hydroxyl-terminated monoclinic-phase HfO2(001) carrying 7.6 bridging OH groups per nm², after 3.8 OH groups per nm² were each replaced by one Cl (periodic surface cell, 1.05 nm² in area) was studied in rev-vdW-DF2//r²SCAN+rVV10, where its modification-induced vacuum level shift, measured against the potential deep inside the slab equals 0.80 eV.
Within r²SCAN+rVV10, Si0.5Ge0.5(100)-(2×1), with one H on each dimer atom, after adsorbing 0.8 HCl per nm² (periodic surface cell, 1.23 nm² in area) (remark: a rebuilt layer, which a real surface needn't reach; one random arrangement of the alloy; this method missed its lab check on level shifts) is found to have a modification-induced vacuum level shift, measured against the potential deep inside the slab of 0.19 eV.
initially bare wurtzite ZnO(10-10), after replacing 6.0 O per nm² by 2 Cl each (1.34 nm² cell) was studied in rev-vdW-DF2//r²SCAN+rVV10, where its modification-induced vacuum level shift, measured against the potential deep inside the slab equals 1.18 eV.
amorphous InGaZnO4 with 0.9 HCl nm⁻² adsorbed on the clean surface (periodic surface cell, 1.16 nm² in area) was studied in r²SCAN+rVV10 (remark: one patch of a glass that a learned potential made), where its modification-induced vacuum level shift, measured against the potential deep inside the slab equals -0.10 eV.
Within HSE06//r²SCAN+rVV10, HCl/Si(100) at a coverage of 6.8 HCl per nm², starting from the clean p(2×2) buckled-dimer surface (periodic surface cell, 1.18 nm² in area) (remark: a rebuilt layer, which a real surface needn't reach; r2SCAN+rVV10 missed its lab check on level shifts) is found to have a modification-induced vacuum level shift, measured against the potential deep inside the slab of 0.46 eV.
bixbyite In2O3(111) with 3.4 bridging OH nm⁻², after F substitution of 3.4 OH nm⁻² (periodic surface cell, 1.78 nm² in area) was studied in r²SCAN+rVV10, where its modification-induced vacuum level shift, measured against the potential deep inside the slab equals 1.52 eV.
AlN(10-10), with one OH on each top Al and one H on each top N, after adsorbing 4.3 HF per nm² (0.93 nm² cell) was studied in rev-vdW-DF2//r²SCAN+rVV10 (remark: a rebuilt layer, which a real surface needn't reach; the starting surface has a lower form), where its modification-induced vacuum level shift, measured against the potential deep inside the slab equals -1.22 eV.
initially bare α-Al2O3(0001), after adsorbing 2.9 HBr per nm² (1.37 nm² cell) was studied in HSE06//r²SCAN+rVV10, where its modification-induced vacuum level shift, measured against the potential deep inside the slab equals 2.03 eV.
Within RPBE//r²SCAN+rVV10, initially clean GaAs(110) with 2.2 adsorbed HF molecules per nm² (periodic surface cell, 1.35 nm² in area) (remark: r2SCAN+rVV10 missed its lab check on level shifts) is found to have a modification-induced vacuum level shift, measured against the potential deep inside the slab of 0.60 eV.
initially bare InP(110), after adsorbing 16.3 H per nm² (1.47 nm² cell) was studied in RPBE//r²SCAN+rVV10 (remark: a rebuilt layer, which a real surface needn't reach; r2SCAN+rVV10 missed its lab check on level shifts), where its modification-induced vacuum level shift, measured against the potential deep inside the slab equals -1.06 eV.
F-substituted β-Si3N4(10-10) (6.0 N nm⁻² removed from the bare surface, 3 F added per N removed) (periodic surface cell, 1.32 nm² in area) was studied in HSE06//r²SCAN+rVV10 (remark: a rebuilt layer, which a real surface needn't reach), where its modification-induced vacuum level shift, measured against the potential deep inside the slab equals 0.89 eV.
Within HSE06//r²SCAN+rVV10, initially clean MgO(100) with 5.7 nm⁻² of O replaced, each by 2 F (periodic surface cell, 1.41 nm² in area) (remark: a rebuilt layer, which a real surface needn't reach) is found to have a modification-induced vacuum level shift, measured against the potential deep inside the slab of -0.11 eV.